compound & symmetry & case & functional & volume per atom [Å3/atom] \\
\hline
Hf3Se2 & I4/mmm & +1.5% uniaxial strain along [110] & r²SCAN+D3(BJ) & 21.2 \\
AlBAs2 & P-4m2 & -1% biaxial strain in the (001) plane & PET-OMAD-S+D3(BJ) (machine-learned potential) & 17.4 \\
SrSnTe2 & R-3m, No. 166 & - & HSE06 & 35.3 \\
In3AlP2Sb2 & Pm, No. 6 & - & HSE12s & 28.3 \\
Ta2CuAl & I4/mmm, No. 139 & - & SCAN & 15.3 \\
Cd4Zn3S6Se & R3m & +0.5% biaxial strain in the (0001) plane & PBEsol & 22.8 \\
LuCuO2 & R-3m, No. 166 & (10-10) biaxial strain, ε = -1% & PBEsol & 14.1 \\
Ca2Fe4B4ON & Cmmm, No. 65 & - & r2SCAN & 10.6 \\